Calculated properties

Cu3SbTe4 in P-43m was studied in DFT (r2SCAN), where its E_form equals -0.10 eV per atom.

InLaNa2Se4 in P2/m was studied in DFT (PBEsol), where its ⟨d⟩ from the In site to its 6 NNs equals 2.822 angstrom.

Within SOGGA, BiSc4SeTe2 in I4/mmm is found to have a volume per atom of 23.6 A^3/atom.

Co6Al5Ga3 in Pm (Pm order with 75% unlike pairs) was studied in PET-OMat-S (machine-learned potential), where its E_form equals -0.41 eV per atom.

Hf4S3Se7Sn in P3m1 (-1.6% axial strain in the [1-100] direction) was studied in BEEF-vdW (remark: doubtful: the gap is so narrow that the bands may be crossed or inverted), where its computed band gap equals 0.12 eV.

Within hybrid DFT (HSE06), CaMgGe2P4 in I-4 is found to have an average electron effective mass of 0.26 m_0.

Cd2S2Te3Zn3 in R3m ((0001)-plane biaxial strain: +2%) was studied in DFT (r2SCAN), where its energy difference ΔE with respect to the unstrained lattice equals 6.068 meV atom⁻¹ and its average in-plane stress (tensile positive) equals 1.852 GPa.

ScAgZn6 in P4/mmm was studied in WC, where its density of states N(E) averaged over approximately EF ± 0.2 eV equals 0.293 states/eV per atom.